We ran r²SCAN on LiZnPS4 (I-4) and found that its density is 2.57 g/cm³, its formation energy with respect to competing phases is -11 meV/atom and its cohesive energy E_c is 3.40 eV atom⁻¹. When CuSrSi (P6_3/mmc) is calculated with r²SCAN, the density is 4.40 g/cm³, the formation energy with respect to competing phases is 22 meV/atom, the cohesive energy E_c is 3.84 eV atom⁻¹ and the Fermi-level density of states is 0.62 per eV per atom. When PbGe2O6 (P-31m) is calculated with r2SCAN+rVV10, the density is 7.73 g/cm³, the formation energy with respect to competing phases is 6 meV/atom and the cohesive energy E_c is 4.76 eV atom⁻¹. When ScF3 (Pm-3m) is calculated with r2SCAN+rVV10, the density is 2.60 g/cm³ and the cohesive energy E_c is 5.99 eV atom⁻¹. When it is measured, the density is 2.5 g/cm³ and the cohesive energy is 5.86 eV per atom (heats of formation). When VNbO5 (Cm) is calculated with r2SCAN+D4, the density is 4.08 g/cm³ and the formation energy with respect to competing phases is 62 meV/atom. We ran r2SCAN+U on Sr2CoFeO6 (P4/mmm) and found that its density is 5.65 g/cm³, its formation energy with respect to competing phases is 47 meV/atom and its Fermi-level density of states is 0.14 per eV per atom. We ran r²SCAN on Ta2Ba5Sb2O15 (P-3m1) and found that its density is 7.37 g/cm³, its formation energy with respect to competing phases is 4 meV/atom and its cohesive energy E_c is 5.89 eV atom⁻¹. When Ru3LaB2 (P6/mmm) is calculated with GGA-PBEsol, the density is 9.65 g/cm³ and the Fermi-level density of states is 0.62 per eV per atom. We ran r2SCAN+rVV10 on BaAg4S3 (P1) and found that its density is 6.03 g/cm³ and its cohesive energy E_c is 3.70 eV atom⁻¹. When BeHfK3P3 (Pmn2_1) (NSP calculation) is calculated with r2SCAN+rVV10, the density is 3.30 g/cm³ and the cohesive energy E_c is 3.59 eV atom⁻¹. We ran r2SCAN+rVV10 on Hf4HgC3Bi2 (P-3m1) and found that its density is 12.24 g/cm³, its cohesive energy E_c is 6.36 eV atom⁻¹ and its Fermi-level density of states is 0.161 per eV per atom. We ran r²SCAN on Ru3ZnGaAl3 (P4mm) and found that its density is 7.90 g/cm³, its formation energy with respect to competing phases is 81 meV/atom, its cohesive energy E_c is 4.78 eV atom⁻¹ and its Fermi-level density of states is 0.40 per eV per atom. We ran r²SCAN on TlTmS2 (R-3m) and found that its density is 7.16 g/cm³ and its formation energy with respect to competing phases is -37 meV/atom. When Ir2Zr (I4_1/amd) is calculated with r²SCAN, the density is 16.26 g/cm³, the formation energy with respect to competing phases is -4 meV/atom, the cohesive energy E_c is 7.51 eV atom⁻¹ and the Fermi-level density of states is 0.52 per eV per atom. We ran r²SCAN on Zr3Cu4Si2 (P-62m) and found that its density is 7.00 g/cm³, its formation energy with respect to competing phases is -16 meV/atom, its cohesive energy E_c is 5.23 eV atom⁻¹ and its Fermi-level density of states is 0.37 per eV per atom. We ran r²SCAN on La2Sb (I4/mmm) and found that its density is 6.69 g/cm³, its formation energy with respect to competing phases is -34 meV/atom, its cohesive energy E_c is 4.55 eV atom⁻¹ and its Fermi-level density of states is 0.92 per eV per atom. Measurements on it find a density of 6.87 g/cm³ (298 K, X-ray density). When CeLi2N2 (P-3m1) is calculated with r2SCAN+rVV10, the density is 5.06 g/cm³, the formation energy with respect to competing phases is -143 meV/atom and the cohesive energy E_c is 4.59 eV atom⁻¹. When YTl2NaCl6 (I4/m) is calculated with r2SCAN+rVV10, the density is 4.36 g/cm³, the formation energy with respect to competing phases is 19 meV/atom and the cohesive energy E_c is 3.81 eV atom⁻¹. We ran r²SCAN on ZrSb (Cmcm) and found that its density is 7.44 g/cm³, its cohesive energy E_c is 4.93 eV atom⁻¹ and its Fermi-level density of states is 0.63 per eV per atom. We ran r2SCAN+rVV10 on Cu3PS4 (I-42m) and found that its density is 4.28 g/cm³, its formation energy with respect to competing phases is 7 meV/atom and its cohesive energy E_c is 3.90 eV atom⁻¹. When Ir2CdSe4 (Fd-3m) is calculated with r²SCAN, the density is 8.76 g/cm³, the formation energy with respect to competing phases is 9 meV/atom and the cohesive energy E_c is 4.10 eV atom⁻¹. When Sc2Ba3O5S (P4/mmm) is calculated with r²SCAN, the density is 5.19 g/cm³ and the cohesive energy E_c is 6.11 eV atom⁻¹. We ran r²SCAN on PdLa (Cmcm) and found that its density is 7.92 g/cm³, its formation energy with respect to competing phases is 19 meV/atom, its cohesive energy E_c is 4.84 eV atom⁻¹ and its Fermi-level density of states is 0.78 per eV per atom. When BaNa8O5 (P-3m1) is calculated with r²SCAN, the density is 3.19 g/cm³, the formation energy with respect to competing phases is 2 meV/atom and the cohesive energy E_c is 3.33 eV atom⁻¹. We ran r2SCAN+rVV10 on Pd3NiTe4 (I-42m) and found that its density is 8.34 g/cm³, its cohesive energy E_c is 3.73 eV atom⁻¹ and its Fermi-level density of states is 0.612 per eV per atom. When D024 Pd3Zr is calculated with r²SCAN, the density is 10.65 g/cm³, the formation energy with respect to competing phases is -140 meV/atom, the cohesive energy E_c is 5.34 eV atom⁻¹ and the Fermi-level density of states is 0.19 per eV per atom. We ran r²SCAN on Al4Fe8U (I4/mmm) and found that its density is 7.29 g/cm³, its formation energy with respect to competing phases is 81 meV/atom, its cohesive energy E_c is 4.53 eV atom⁻¹ and its Fermi-level density of states is 0.58 per eV per atom. When Be3RaO4 (P1) is calculated with r2SCAN+rVV10, the density is 5.70 g/cm³ and the cohesive energy E_c is 5.95 eV atom⁻¹. We ran r2SCAN+rVV10 on β-MgCl2 (P-3m1) and found that its density is 2.39 g/cm³, its formation energy with respect to competing phases is -1445 meV/atom and its cohesive energy E_c is 3.71 eV atom⁻¹. When MgCl2 (R-3m) is measured, the density is 2.325 g/cm³ (298 K) and the cohesive energy is 1032.4 kJ/mol, or 3.5666 eV per atom (298.15 K, atomisation enthalpy at 298 K). We ran r²SCAN on PbPt2Y2Gd3 (I-42m) and found that its density is 9.68 g/cm³, its formation energy with respect to competing phases is 13 meV/atom, its cohesive energy E_c is 5.24 eV atom⁻¹ and its Fermi-level density of states is 0.82 per eV per atom. We ran r2SCAN+rVV10 on Hg3S2F2 (I2_13) and found that its density is 8.83 g/cm³, its formation energy with respect to competing phases is -62 meV/atom and its cohesive energy E_c is 2.37 eV atom⁻¹. In experiments on it, the density is 8.64 g/cm³ (powder, pycnometry). When VCo2Si (F-43m) is calculated with r²SCAN, the density is 7.11 g/cm³, the cohesive energy E_c is 4.89 eV atom⁻¹ and the Fermi-level density of states is 0.882 per eV per atom.